Formula & Symmetry & Case & Theory & Remark & Result \\
\hline
MoSc$_3$N$_4$ & I-43m, no. 217 & - & r²SCAN & - & heat of formation -1.81 eV atom⁻¹ \\
Pb$_3$SiO$_8$ & P3$_2$21, no. 154 & - & r²SCAN & - & magnetization M 0.00 μB/atom \\
Rh$_{17}$Cr$_{12}$ & I-43m, no. 217 & - & r²SCAN & - & magnetization M 0.00 μB/atom \\
ZrCuSiAs-type ZnLaAsO & - & gap: HSE06, wavelength: 589, thickness: 500 & r2SCAN with independent particles and HSE06's gap, where absorption reaches 1 per μm & 1.20 eV above the gap & threshold energy hν for an absorption coefficient of 1 per micron 2.55 eV \\
KCu2TaSe4 & Ama2 & - & DD-r2SCANH with spin-orbit coupling & - & calculated bandgap 3.01 eV \\
phi-In$_2$Ag & - & - & r²SCAN & - & shear modulus μ 19 GPa; modulus of elasticity 51 GPa \\
MgLu$_2$S$_4$(100) slab & Fd-3m, no. 227 & - & r2SCAN+rVV10 & - & surface energy γ 0.78 J/m^2 \\
ZrTa5C5 & C2/m & (010) surface & RPBE & - & RPBE adsorption energy of CO -1.93 eV \\